Simulation summary

crystal  space group  case  method  remark  result
cubic scandium oxide  Ia-3, No. 206  P_i diffusion, path: the lowest for long-range travel, charge -1  DFT-PBEsol  a rival form or path lies close; not checked against measurements  migration volume (positive if pressure raises the barrier) 2.4 Å³; slope of the migration barrier with tensile biaxial strain in the (001) plane (minimum over orientations) -80 meV/%; slope of the migration barrier with tensile biaxial strain in the (001) plane (maximum over orientations) 70 meV/%; slope of the migration barrier with tensile strain under uniaxial stress along [110] (minimum over orientations) -131 meV/%; slope of the migration barrier with tensile strain under uniaxial stress along [110] (maximum over orientations) 70 meV/%
theta-alumina  -  diffusion of O-site N via O vacancies, path: the lowest for long-range travel along one line, charge -1  DFT-HSE06  a rival form or path lies close; not checked against measurements  migration volume (positive if pressure raises the barrier) 1.9 Å³; slope of the migration barrier with tensile biaxial strain in the (001) plane -33 meV/%; slope of the migration barrier with tensile strain under uniaxial stress along [100] 64 meV/%